Calculated properties

| Formula | Space group | System | Theory | Linear thermal expansivity α averaged over 300–1200 K in molecular dynamics with a DFT-corrected ML force field [10⁻⁶/K] |
|---|---|---|---|---|
| Lu5Ga3 | #193 | temperature: 1200 | PET-MAD corrected by r2SCAN, by classical dynamics | 13.1 |